Calculated properties

Crystal & Space group & Theory & L* & CIELAB red-green coordinate a* & b* value & C* \\
\hline
BaSi$_3$ & P6$_3$/mmc, #194 & r2SCAN meta-GGA & 77 & -4 & 3 & 5 \\